Q: What does r²SCAN+rVV10 give for tris(dimethylamino)(methyl)silane adsorbed on amorphous HfO2 with 6.7 OH per nm² (1.19 nm² cell) (remark: one patch of a glass that a learned potential made)?
A: The nearest-neighbour distance from the molecule's N to surface H is 1.74 angstrom and the Q_Bader(adsorbate) is 0.08 e.